Ge, In substitutional paired with an In substitutional (InGe–InGe), at the measured lattice, charge 0, atom: Ge with 3 Ge at 2.43 to 2.46 Å and 1 In at 2.54 Å, 2.5 Å from the defect
functional: r2SCAN ΔSCF
remark: such values missed their lab check; one k-point can split like atoms by about 0.3 eV
Ge 2p core-electron binding energy shift (ΔCEBE) relative to the pristine lattice: -0.35 eV
Ge 2p BE shift due to initial-state effects, relative to the perfect lattice: -0.28 eV
final-state relaxation contribution to the Ge 2p BE shift from the perfect-lattice value: -0.07 eV